According to r²SCAN, a Ga atom (bonded to 4 O; 2.24 Å from the defect) at interstitial H (charge -1; as a hydroxyl; nearest metals Zn at 2.2 Å, Ga at 2.2 Å, Ga at 2.6 Å, Zn at 2.8 Å and In at 3.1 Å) in amorphous InGaZnO4 (remark: such values missed their lab check; a learned potential made the glass; metals trap two of the electrons, and in HSE06 such forms are almost never as stable as charge +1; includes a lasting rearrangement of the glass) has a C_Q(⁷¹Ga) of 6.7 MHz and a quadrupolar asymmetry of 0.18.